First-principles data

Sn-doped monoclinic HfO2 (P21/c) with 6.25% of cation sites substituted, polar-phase (001) in-plane lattice, ε∥ = +2%, this phase in its lowest-energy epitaxial orientation, single quasirandom Hf30Sn2O64 supercell by DFT (LDA) (remark: not checked against measurements) => mean static dielectric constant at fixed strain 17.3, εzz(0) at fixed strain, z along the film normal, long and twofold axes perpendicular to z 19.9, ε∞ (mean) 4.96, lowest principal clamped static permittivity ε^S 14.5, second-largest principal static permittivity at constant strain 17.5, largest eigenvalue of the static dielectric tensor at fixed strain 19.9
amorphous SiCN:H dielectric whose H atomic fraction is 39% (represented by Si36N22C28H54), reaction Si-C + HF → Si-F + H-C of one molecule with one Si-C bond, one typical bond, r(Si–C) = 1.91 Å, CN(attacked Si) = 1 N + 3 C, CN(leaving C) = 4 Si, θ at C = 99°, 102°, 108° relative to the bond by transition-state theory on r²SCAN+rVV10 (remark: not checked against measurements; the glass is a bond-switching model; no tunnelling or back reaction) => log10 of the frequency factor in s⁻¹ at 900 °C, zero-point term included 13.0
the gas-phase dissociative electron attachment e⁻ + Se(NH2)(NEtMe) → Se(NEtMe)⁻ + NH2 by B2GP-PLYP-D3(BJ)//ωB97X-D3(BJ) (remark: not checked against measurements) => thermodynamic threshold energy at 0 K 0.72 eV
intermediate of the gas-phase ligand exchange Mo(CH2CHCH2)Cp(CO)2 + Al(CH3)3 → Mo(CH2CHCH2)(CH3)(CO)2 + Al(CH3)2Cp, singlet, both breaking and forming bonds present by ωB97X-D3(BJ) => distance between the Al and C atoms that become bonded in the reaction 2.09 angstrom, bond order (Mayer) of the Al–C bond formed on going from reactants to products 0.90
the reaction Ta((CH3)3CN)(N(CH3)2)3* → Ta(N(CH3)2)3* + (CH3)3CN* on Al-terminated Al3Ta(110) by rev-vdW-DF2 (remark: this method missed its lab check) => activation energy (Ea) relative to the adsorbed reactant state 1.50 eV, ETS − E(gas-phase reactant) -1.07 eV
Sn_2 cluster on Si(111):H with each top-layer Si atom bonded to one H, lowest-energy geometry found, no chemical reaction with the support by DFT-PBEsol (remark: the same calculation in r2SCAN+rVV10 missed its lab check; rests on an intact structure that is metastable against reacting with the surface) => energy per atom to break the cluster up completely into isolated adatoms on the surface 0.91 eV, binding energy of one atom to the rest of the adsorbed cluster, relative to an isolated adatom (positive if bound) 1.82 eV
the reaction CHC* → CH* + C* on Ni(111) by r²SCAN+rVV10//rev-vdW-DF2 (remark: the same calculation in rev-vdW-DF2 missed its lab check) => activation energy (Ea) relative to the adsorbed reactant state 1.51 eV
single Ir atom adsorbed on the Ti(0001) surface at a biaxial tensile strain of 1.5% by DFT-PBEsol (remark: not checked against measurements) => adatom migration barrier for hopping in the most favorable direction 0.326 eV
gas-phase dissociation Ru(CO)2(CNMe) → Ru(CO)2 + CNMe, CNMe: methyl isocyanide by r²SCAN-D4//ωB97X-D3(BJ) (remark: not checked against measurements) => bond cleavage energy at 0 K 2.01 eV
isolated neutral Cr–Re atom pair, state: lowest found, energy reference: free atoms by scalar-relativistic LDA (remark: not checked against measurements; lacks spin-orbit coupling, which matters here) => interatomic potential at 1 Å 120.2 eV, interatomic potential at 1.1 Å 67.90 eV, interatomic potential at 1.2 Å 36.79 eV, interatomic potential at 1.3 Å 18.18 eV, interatomic potential at 1.4 Å 7.369 eV, interatomic potential at 1.5 Å 1.330 eV
gold atom replacing selenium in a free-standing 2H-WSe2 monolayer by r²SCAN+rVV10 (remark: not checked against measurements) => formation energy when neutral (from fcc Au and solid Se) 3.52 eV
Zn-substituted polar orthorhombic ZrO2 with Zn on 3.12% of cation sites and 1.56% of the O sites vacant to compensate it, (111) thin film under +2% biaxial strain, one quasirandom Zr31ZnO63 supercell by HSE06 on r²SCAN+rVV10 geometries (remark: not checked against measurements) => theoretical band-gap energy (counting any defect levels) 5.0 eV
pristine C54-TiSi2(001), reaction HfCl4 → HfCl3* + Cl* at a full inhibitor layer of acetylacetone (enol) (bound by Hacac → C5H7O2* + H*; 2.6 per nm²), 1.57 nm² supercell, gas pressure 10 Pa by transition-state theory on r²SCAN+rVV10 (remark: not checked against measurements; an unconfirmed saddle; other bonds change too; the inhibitors move aside, over an unknown barrier; the product can fall back, so it assumes a further step that takes 1 s; the slab has a lower form; with estimated vibrations) => log10 of the net rate per site in s⁻¹ at 150 °C, ignoring competing reactions -14.5, log10 of the net rate per site in s⁻¹ at 250 °C, ignoring competing reactions -14.3, log10 of the net rate per site in s⁻¹ at 350 °C, ignoring competing reactions -14.2
gas-phase reaction Zr(NHtBu)(NMe2)3 → Zr(NMe2)3 + NHtBu by PBE0-D3(BJ) (remark: not checked against measurements) => reaction enthalpy for bond cleavage at 298 K 383.1 kJ mol⁻¹, entropy change of the reaction at 298 K and 1 bar 188 J/(mol K)
the reaction TiNBr3* → TiBr3* + N* on N/Ti-terminated TiN(100) by RPBE//rev-vdW-DF2 (remark: the saddle has no imaginary mode on a rigid slab) => activation energy (Ea) relative to the adsorbed reactant state 2.58 eV
CH3C(CH2)CH3 on the (111) surface of copper by RPBE//rev-vdW-DF2 (remark: the same calculation in rev-vdW-DF2 missed its lab check) => adsorption energy (negative values indicate binding) 0.34 eV, formation energy with CH4(g) and H2(g) as reference states 4.02 eV